Computed values

According to HSE06//r²SCAN+rVV10, HF-loaded (5.7 per nm²) GaN(0001) with 75 % F coverage relative to top-layer Ga (1.05 nm² cell) (remark: a rebuilt layer, which a real surface needn't reach; the polar slab has an unscreened field) has an E_vac(modified) − E_vac(unmodified), each relative to the potential deep in the slab of -0.46 eV.
According to DFT (r2SCAN), a Zn atom (neighbours O at 1.92, 1.93, 2.02 and 2.03 Å; nearest metal Zn at 2.74 Å; 2.27 Å from the defect) at interstitial H (charge +1; as a hydroxyl; nearest metals Zn at 2.3 Å, In at 2.4 Å, In at 2.6 Å, In at 2.7 Å and In at 3.5 Å) in amorphous multicomponent oxide with In, Ga and Zn cations in a mole ratio of 3:2:1 (remark: such values missed their lab check; a learned potential made the glass) has a ⁶⁷Zn quadrupole coupling C_Q (eQV_zz/h) of -22.3 MHz and an EFG tensor asymmetry of 0.86.
According to PBEsol on HSE06 geometries, the Sc-Cu pair (Sc_Hf–Cu_i) in baddeleyite-type hafnium oxide (charge +1, spin 1/2, about C1 symmetry, nucleus: Cu with 4 O at 1.90 to 1.93 Å, 1 Sc at 2.51 Å and 1 Hf at 2.59 Å, part of the defect and with the most spin) (remark: not checked against measurements) has a ⁶³Cu quadrupole coupling constant CQ of 9.10 MHz.
According to PW6B95-D3(BJ)//ωB97X-D3(BJ), the reactant-side complex in the gas-phase protolytic ligand exchange ScBr3 + HN(CH3)2 → Sc(N(CH3)2)Br2 + HBr (singlet) (remark: not checked against measurements) has an enthalpy minus the summed enthalpies of the isolated reactants, all at 298 K of -171.9 kJ mol⁻¹.
At the rev-vdW-DF2 level, the band of the rock of CH3 bonded to N (the lower in wavenumber of 2 such; 2 modes per cell) at the reacting site before the step N-Hf(NH2)(NEtMe)2* + NH3 → N-Hf(NH2)2(NEtMe)* + HNEtMe (earlier: Hf(NEtMe)4 binds at N-H and loses NEtMe as HNEtMe, then NH3 replaces the grafted group's NEtMe with NH2, releasing HNEtMe) on β-Si3N4(0001) functionalized with NH2 at 6.0/nm² and NH at 6.0/nm² (1.5 nm² cell) (remark: such values missed their lab check in r2SCAN+rVV10) shows an intensity-weighted band center in the harmonic approximation of 1086 cm-1.
According to DFT (r2SCAN), an In atom (bonded to 5 O at 2.03 to 2.17 Å) in non-crystalline In-Ga oxide of metal composition In:Ga = 2:1 (defect-free, quenched sample 7) (remark: such values missed their lab check, which had only other elements; a learned potential made the glass) has a ¹¹⁵In NQCC (C_Q) of -228 MHz and an EFG tensor asymmetry of 0.41.
According to r²SCAN+rVV10, a shorted capacitor of tetragonal (P42/nmc) Hf0.5Zr0.5O2 (100) between O-ended RuO2(100) electrodes (8 cation planes thick, ordered alloy, clamped to the polar phase's lattice, pseudocubic indices, fourfold axis in the plane along the polar phase's long axis, rutile RuO2 strained to fit the film, abrupt single-domain model, at the narrower of its two interfaces) (remark: not checked against measurements; an electrode reconstructed; the film reconstructed here) has a Hf(film)–Ru(electrode) contacts per unit interface area of 7.6 per nm², a min. contact length (film Hf to electrode Ru) of 2.94 Å and a mean separation of film Hf and electrode Ru atoms in contact across the interface of 3.34 Å.
At the PBEsol on HSE06 geometries level, interstitial Ti in diamond cubic Si (Fd-3m) (charge 0, spin 1, about C3v symmetry, nucleus: Si with 4 Si at 2.35 to 2.42 Å and 1 Ti at 2.75 Å, 2.75 Å from the atom with the most spin, mean of 3 alike) (remark: the ground state is unsure) shows a N↑ − N↓ in the atom's Voronoi cell of 0.086 electrons.
According to HSE06 on r²SCAN geometries, an O atom (bonded to 1 In, 1 Ga and 1 Zn; 3.39 Å from the defect) at an O vacancy holding one H (charge -1; as H on metal; the missing O was bonded to 3 In; nearest metals In at 1.7 Å, In at 1.8 Å, In at 2.2 Å, Zn at 3.1 Å and In at 3.2 Å) in amorphous InGaZnO4 (a-InGaZnO4) (remark: such values missed their lab check; a learned potential made the glass; it may ionize in a larger cell; metals trap two of the electrons, and in HSE06 such forms are almost never as stable as charge +1) has a C_Q(¹⁷O) of 4.50 MHz.
According to PBEsol on r²SCAN geometries, Pd diffusing by the vacancy mechanism in MoC (molybdenum monocarbide) (P-6m2) (on C's site, paired with a vacancy of C, rich limits set by the pure elements or spontaneous vacancies, ignoring other compounds) (remark: the same calculation in r2SCAN missed its lab check; an upper bound; diffusion in real samples may be far faster) has an activation energy for diffusion including vacancy formation in the molybdenum-rich limit of 3.76 eV and an activation energy for diffusion including vacancy formation in the carbon-rich limit of 4.21 eV.
According to DFT (r2SCAN), As on Si's site next to P on C's site in 4H-SiC (P63mc) (on the hexagonal site of C and the quasi-cubic site of Si, net spin 0 μB at charge +2 and 1 μB at charge +1, in a metastable form at charge +2) (remark: the same atoms are lower as another defect; one charge is never the lowest (negative U); the pair isn't bound at some charges; such energies were too low in their lab check) has a vertical excitation energy from the defect level to the CBM, initial charge state +1 of 1.26 eV and an Eem^vert (h⁺ capture, initial q = +1) of 1.35 eV.
According to PBE0-D3(BJ) on r²SCAN+rVV10 geometries, the reaction Hf-N + HCl → Hf-Cl + H-N of one molecule with one Hf-N bond in non-crystalline Hf2Si2O5N2 (at one 2.17 Å bond picked as typical, with the attacked Hf bonded to 3 N and 5 O, and the leaving N to 1 Si and 3 Hf at angles of 90°, 109° and 125° to the bond) (remark: a learned potential made the glass) has a calculated Eg(Γ) before the molecule arrives of 4.96 eV.
According to HISS, an N dangling bond (backed by two Si) near the interface of Si3N4 on the polar faces of Al0.25Ga0.75N (2.4 Å into the amorphous Si3N4 from interface 2, the N face, (000-1), of Al0.25Ga0.75N against Si3N4, total charge 0, reaction: N-H + H′2 → N-H′ + HH′) (remark: one path at one site in one model; an end point may not be fully relaxed; more than one step, with one saddle converged; not checked against measurements) has an energy of the activated complex (ref. charge-neutral passivated site alone and free H2) of 1.57 eV.
According to harmonic transition-state theory on RPBE//rev-vdW-DF2, N2H4* → 2 NH2* on I-precovered Mo(321) (6.3 I/nm²) (1.11 nm² cell) (remark: the barrier may be too high, as the path starts above the reactants' lowest state; any barrier to entering the layer is left out) has a log10(reaction probability per collision from the gas) at 300 °C, site blocking by the layer ignored of -8.9.
According to optB88-vdW//rev-vdW-DF2, the reaction Co(acac)2* → Co(acac)* + acac* on Co/Si-terminated CoSi2(110) (acac: acetylacetonate) (remark: this method puts whole depositions too far uphill) has a ΔEr (each adsorbed species calculated separately) of -1.41 eV.
According to r²SCAN+rVV10, the etch reaction MgF2(s) + Hacnac(g) → MgF(acnac)(g) + HF(g) (acnac = 4-iminopent-2-en-2-olate) of MgF2 bulk phase (P42/mnm) has an overall energy of reaction per atom etched of 3.73 eV.
According to HSE06 on r²SCAN geometries, heavily sulfur-doped AlAs (F-43m, 1.4×10²¹ dopant atoms/cm³ on 6.25% of the arsenic sites) (periodic array of neutral dopants, at the undoped r2SCAN lattice, no spin-orbit coupling) (remark: not checked against measurements) has a dopant-induced shift of the lowest CBM sublevel of -0.226 eV, a spectral weight of the lowest CBM-derived level of 31 %, a ΔEC on doping, 2nd-lowest sublevel of the split edge of -0.057 eV and a spectral weight of the second-lowest CBM-derived level of 67 %.
At the r²SCAN+rVV10 level, a C atom (bonded to H, N and C; one of 2 alike) of intact adsorbed pyridine on (100)-oriented Si0.5Ge0.5 in the 2×1 dimer reconstruction with one chemisorbed Cl at every dimer atom (coverage 0.82 per nm²) (remark: one random arrangement of the alloy; a bond of the surface opens) shows a bonded C–H distance of 1.08 Å, a bonded C–N distance of 1.34 Å, a C-C bond distance of 1.38 Å and a vertical distance above the highest heavy atom of the adsorbate-free surface of 0.2 Å.
At the r²SCAN on r²SCAN+rVV10 geometries level, an isolated slab with 6 metal-atom layers built from bulk P21/c Hf0.5Zr0.5O2 in the (-111) orientation (Hf and Zr in alternate planes, 2×1 cell, bare, doped with 2 La for Hf and 1 O vacancy per 88 Å² cell, dopants in the second cation layer) (remark: not checked against measurements) shows a solution energy (hexagonal La2O3 consumed, monoclinic HfO2 formed) of 1.012 eV per La and a vacuum-level step change ΔΔE_vac (doped minus undoped, dopant side minus opposite side) of -0.16 eV.
At the DFT (r2SCAN) level, interstitial Li at the Ga-core 90° Lomer dislocation in GaAs (gallium arsenide) (F-43m) (Burgers vector 1/2⟨110⟩, line along ⟨110⟩, glide plane (001), core structure: 5/7 ring, one defect per 16.0 Å of line) (remark: the crystal between the cell's cores is strongly sheared) shows a shortest bond length of Li at the dislocation core in the +1 charge state of 2.75 Å, a Loewdin partial charge of the lithium atom at the dislocation core, for overall defect charge +1 of 0.76 e, a core-centre distance of the minimum-energy site, charge +1 of 0.8 Å and a Voronoi excess volume, before segregation, of its most favourable core site at charge +1 of 9.4 %.
At the binary-encounter-Bethe (BEB) theory on G0W0 levels//ωB97X-D3(BJ) level, gaseous InMe2(NC4H8) (name: dimethyl(pyrrolidino)indium) (remark: this method missed its lab check) shows a peak total electron-impact ionisation cross-section of 25.3 Å².
At the DFT-PBEsol level, the band of the bend of CH bonded to two C and Ru (the 4th highest in wavenumber of 4 such; 6 modes per cell) at the reacting site before the step O-H* + O-Ru(C5H5)* → (O)2Ru* + CpH (earlier: RuCp2 binds at O-H and loses Cp as CpH) on amorphous SiO2 surface with 4.1 OH groups per nm² (1.5 nm² cell) (remark: such values missed their lab check in r2SCAN+rVV10; one small patch, and a learned potential made the glass) shows an intensity-weighted band center in the harmonic approximation of 822 cm-1.
At the optB88-vdW//rev-vdW-DF2 level, SiF3CH3(ads) → SiF2CH3(ads) + F(ads) on HfSi(210) (Si termination, b < c < a setting) (remark: the same calculation in rev-vdW-DF2 missed its lab check; DFT didn't follow the whole path) shows an intrinsic activation energy of the surface step, from the adsorbed reactant of 0.43 eV and a saddle-point energy with respect to the gaseous reactant of -0.23 eV.
At the r²SCAN+rVV10 level, a freestanding (100)-oriented ZrO2 thin film 6 cation layers thick, cut from the ferroelectric orthorhombic Pca2_1 phase (polar axis c, 1×2 cell, bare, doped with 1 Be for Zr and 1 O vacancy per 51 Å² cell, dopants in the outermost cation layer) (remark: not checked against measurements) shows an average bond-vector distortion on doping, cation layer 1 counted from the dopant side of 0.60 Å, an average bond-vector distortion on doping, cation layer 2 counted from the dopant side of 0.16 Å, an average bond-vector distortion on doping, cation layer 3 counted from the dopant side of 0.04 Å, an average bond-vector distortion on doping, cation layer 4 counted from the dopant side of 0.01 Å, an average bond-vector distortion on doping, cation layer 5 counted from the dopant side of 0.01 Å and an average bond-vector distortion on doping, cation layer 6 counted from the dopant side of 0.00 Å.